DFT results

We ran CCSD(T)//ωB97X-D3(BJ) on gaseous SiMe2(OMe)2 (name: dimethoxydimethylsilane) (remark: not checked against measurements) and found that its VIE is 10.29 eV and its IP_ad is 9.35 eV.